Simulation summary

formula, symmetry, method, RI at 589 nm (vibration direction 18° from b), index of refraction at 589 nm for light polarized 31° from the c-axis, refractive index at 589 nm in a direction 26° from the a axis
CuTcO4Br, P-1, r2SCAN shifted to the HSE06 gap, 2.48, 2.52, 5.32